LDA gives trigonal Hf₄SSe₆Te in P3m1, #156 a N(E) within ~0.4 eV of EF of 0.155 states/eV per atom. r2SCAN gives the (110) surface of tetragonal PdAuSn in I4mm, #107 (12.5 Å film) an avg. NN distance rNN of 2.782 Å, a slab thickness d between the centres of the outermost atoms of 10.37 Å and a minimum nearest-neighbour distance of 2.726 Å.